First-principles data

r2SCAN predicts that the (001) surface of Au2Ag3 (space group C2/m) (13.6 Å film) has a density of states within about 0.2 eV of the Fermi level of 0.250 states/eV per atom. HSE03 gives the (100) surface of VSnO4 (space group I41md) (9.8 Å film) a density of states within about 0.2 eV of the Fermi level of 0.123 states/eV per atom, a spin polarisation near the Fermi level of 100 % and a largest spin moment on one atom of 1.565 μB. rev-vdW-DF2 predicts that BaRhCu2(11-20) (space group R-3m) (4.3 Å film) has a density of states within about 0.2 eV of the Fermi level of 0.617 states/eV per atom. r2SCAN+rVV10 predicts that Pd3In(0001) (space group P6_3/mmc) (15.9 Å film) (remark: doubtful) has a density of states within about 0.2 eV of the Fermi level of 0.653 states/eV per atom. r2SCAN predicts that Sr3Ga4(100) (space group Immm) (8.6 Å film) has a density of states within about 0.2 eV of the Fermi level of 0.617 states/eV per atom. LDA (VWN) gives MoRuAl4 (space group Cmmm) a density of states within about 0.2 eV of the Fermi level of 0.904 states/eV per atom. HSE06 gives Y3Ge2(100) (space group P4/mbm) (11.3 Å film) a density of states within about 0.2 eV of the Fermi level of 0.709 states/eV per atom. PBEsol gives the (010) surface of Hf2NiGe2 (space group C2/m) (5.9 Å film) a density of states within about 0.2 eV of the Fermi level of 0.851 states/eV per atom. r2SCAN predicts that CoPt2Ni (space group I4/mmm) has a density of states within about 0.2 eV of the Fermi level of 0.898 states/eV per atom, a mean Fermi velocity of 3.486 10⁵ m/s, a spin polarisation near the Fermi level of -65.27 % and a largest spin moment on one atom of 2.198 μB. HISS gives CrAl4 (space group I4/m) a density of states within about 0.2 eV of the Fermi level of 0.196 states/eV per atom, a spin polarisation near the Fermi level of -11.27 % and a largest spin moment on one atom of 1.080 μB. optB86b-vdW gives HgTl(110) (space group Pm-3m) (10.6 Å film) (remark: doubtful) a density of states within about 0.2 eV of the Fermi level of 0.510 states/eV per atom. HSEsol predicts that YbCuAs2(100) (space group P4/nmm) (3.9 Å film) has a density of states within about 0.2 eV of the Fermi level of 0.225 states/eV per atom. LDA+SOC gives a (100)-oriented film of Mg2LaZn2 (about 9 Å thick (on the ordered crystal's own axes), with Ce for the outermost La) a density of states within about 0.2 eV of the Fermi level of 1.734 states/eV per atom, a largest spin moment on one atom of 0.875 μB and a largest orbital moment on one atom, in size of 1.282 μB. HSE12s predicts that Sr4Ag(101) (space group I4/m) (11.2 Å film) has a density of states within about 0.2 eV of the Fermi level of 1.049 states/eV per atom. SOGGA gives a (100)-oriented film of CaZn2Al2 (about 8 Å thick) (remark: doubtful) a density of states within about 0.2 eV of the Fermi level of 0.450 states/eV per atom. HSE06 predicts that Ca4AuSnN2(110) (space group Amm2) (7.1 Å film) has a density of states within about 0.2 eV of the Fermi level of 0.357 states/eV per atom.